First-principles data

hexagonal TiCo₇ intermetallic (space group P-6m2, #187) / EAM (force field) / average volume per atom 11.9 Å^3/atom
orthorhombic magnesium cadmium fluoride (Mg₃CdF₈) (space group Cmmm, #65), +3% biaxial strain parallel to (100) / PET-OMat-S (machine-learned potential) / total energy per atom referenced to zero strain 12.91 meV per atom / avg. in-plane stress (+ = tension) 5.166 GPa